Simulation summary

Crystal & Space group & Theory & Calculated min. direct gap [eV] \\
\hline
orthorhombic Ba$_{4}$SrCdBi$_{4}$ & I222 & PBEsol & 0.56 \\